monoclinic RbAgHgTe$_2$(100) surface (space group C2/m, #12), 6.9 Å film
functional: r2SCAN meta-GGA
surface energy γ: 0.15 J m⁻²

(101)-oriented Bi2IrSc4 surface (space group I4/mcm, no. 140), film 12.3 angstroms in thickness
functional: r2SCAN+rVV10+SOC
remark: doubtful: it includes the strain energy of another functional's geometry
surface energy γ: 1.36 J m⁻²

hexagonal AuAl(0001) surface (space group P6$_3$/mcm, #193), 7.1 Å film
functional: HSEsol
remark: doubtful: it includes the strain energy of another functional's geometry
surface energy γ: 1.17 J m⁻²

Ti2PdN (space group R-3m), (11-20) surface, 8.8 Å film
functional: r2SCAN meta-GGA
average nearest-neighbor distance ⟨d$_{NN}$⟩: 2.185 Å
slab thickness d between the centres of the outermost atoms: 7.329 Å
shortest interatomic distance: 1.933 Å